At the DD-RSH-CAM level, W substituting for Zr (WZr) in monoclinic ZrO2 (remark: this charge state isn't settled) shows a W–O nearest-neighbour bond length for charge -3 of 2.04 Å, a displacement of W from the lattice site in charge state -3 of 0.65 Å, a W–O nearest-neighbour bond length for charge -4 of 2.06 Å and a displacement of W from the lattice site in charge state -4 of 0.69 Å.
At the r2SCAN+rVV10 level, the removal of one surface atom as AlCl3(g) on OH/H-terminated AlN(10-10) (OH on every top Al, H on every top N) with 8.6 HCl nm⁻² adsorbed (0.93 nm² surface cell) (remark: not checked against measurements; a rebuilt layer, which a real surface needn't reach; an upper bound; the starting surface has a lower form) shows an energy of removal at the most favourable site found, using surface ligands where any are needed of 2.87 eV.
According to HSE06, interstitial oxygen near the HfO2/Si(001) heterointerface (d = 0.9 Å into Si, interface 2, lower Si (001)/HfO2, q = 0: bonded to 2 Si, q = -2: bonded to 2 Si) (remark: one site in one model; shallow levels aren't counted) has a charge state of lowest formation energy over the whole Si band gap of 0.00 e.
At the G0W0 from r2SCAN + r2SCAN relaxation energies level, Sb substituting for In (SbIn) in indium aluminum phosphide InAl3P4 [P-43m, #215] (alloy with an ordered atomic arrangement) (remark: a charge may not be stable; the host's gap may be too narrow; not converged with the cell's size; not checked against measurements) shows an E(0/-) - E_VBM of 2.58 eV.
At the ωB97M-V//ωB97X-D3(BJ) level, the gas-phase silylation reaction WBr5 + SiHCl3 → W(SiCl3)Br4 + HBr shows a transmission coefficient κ (Eckart tunneling, highest TS, 100 °C) of 1.4, a transmission coefficient κ (Eckart tunneling, highest TS, 200 °C) of 1.2, a transmission coefficient κ (Eckart tunneling, highest TS, 300 °C) of 1.1 and a transmission coefficient κ (Eckart tunneling, highest TS, 400 °C) of 1.1.
At the HSE06 level, an N vacancy near the heterointerface of Al0.5Ga0.5N grown pseudomorphically on GaN(0001) (1.0 Å into the Al0.5Ga0.5N from interface 1, the Ga face, (0001), of GaN against Al0.5Ga0.5N, total charge +2, reaction: H in the N vacancy → the vacancy + H on a nearby anion) (remark: one path at one site in one model; the products have a lower arrangement; not checked against measurements) shows an energy of the transition state relative to the final state of 0.84 eV and an EFS − EIS of 1.51 eV.
According to harmonic transition-state theory on RPBE//rev-vdW-DF2, the surface step Al(CH3)3(ads) → Al(CH3)2(ads) + CH3(ads) on Al/Ir-terminated IrAl(110) with a preadsorbed Cl coverage of 7.8 nm⁻² (surface cell area 1.02 nm²) (remark: the layer rearranges into a higher form than its reference, and a lower one may exist; any barrier to entering the layer is left out; only an estimate, as no saddle converged) has a log10 of the reactive sticking coefficient at 300 °C, neglecting site blocking by the layer of -11.9.
At the TASK on r2SCAN geometries level, InGaZnO4 (R3m) with W on 4% of the Ga sites (4.9×10²⁰ cm⁻³) (crystal with Ga and Zn in separate layers, periodic array of neutral dopants, at the undoped r2SCAN lattice, site symmetry 3m, no spin-orbit coupling) (remark: not checked against measurements; another form is close in energy, and other methods may prefer it; one dopant per cell can't show mixed charge states) shows a free-electron density normalized to the dopant density (n/N_dop) of 1.
According to HSE06+D3(BJ)//r2SCAN+rVV10, a single F adatom on bare GaAs(110) (remark: not checked against measurements) has an atomic adsorption energy with respect to the isolated atom (negative means binding) of -3.533 eV.
At the harmonic transition-state theory on optB88-vdW//rev-vdW-DF2 level, the reaction Cu(hfac)2* → Cu(CF3C(O)CC(CF3)O)(hfac)* + H* on Al-terminated θ-CuAl2(001) precovered with 1.6 CH3CH(CH2)CH3 per nm² (1.83 nm² cell, hfac: hexafluoroacetylacetonate) (remark: the same calculation in rev-vdW-DF2 missed its lab check on clean surfaces' barriers; the surface itself rearranges; an adsorbed state may be short-lived; it may split as it lands; the layer has a lower arrangement that the search missed; the layer rearranges into a lower form than its reference; may be too fast, as any rise to the separated fragments isn't counted) shows a lg(k_fwd/s⁻¹) at 200 °C of -8.0, a lg(k_fwd/s⁻¹) at 300 °C of -4.3 and a lg(k_fwd/s⁻¹) at 400 °C of -1.7.
At the r2SCAN+rVV10 level, a free-standing (101) film of 6 cation layers cut from rutile (P42/mnm) GeO2 (2×1 cell, with 5 HF taken up on each face per 46 Å² cell) (remark: not checked against measurements; some molecules are loosely bound and turn easily; sensitive to the arrangement of H) shows a d_1,2 (cation layers numbered from the higher-E_vac surface) of 2.412 Å, a d_2,3 (cation layers numbered from the higher-E_vac surface) of 2.407 Å, a d_3,4 (cation layers numbered from the higher-E_vac surface) of 2.408 Å, a d_4,5 (cation layers numbered from the higher-E_vac surface) of 2.407 Å and a d_5,6 (cation layers numbered from the higher-E_vac surface) of 2.411 Å.
According to HSE06, the vacancy-Te pair (VGa–TeP) in zinc blende GaP (charge -1, spin 1/2, about Cs symmetry, nucleus: Ga with 4 P at 2.35 to 2.38 Å, 2.35 Å from the atom with the most spin) has a site spin magnetisation (Voronoi-cell integration) of 0.006 electrons, a Ns↑ − Ns↓ in the atom's PAW sphere of -0.003 electrons, a local p-channel spin population (PAW-sphere projection) of -0.005 electrons and an integrated d spin density inside the atomic PAW sphere of 0.010 electrons.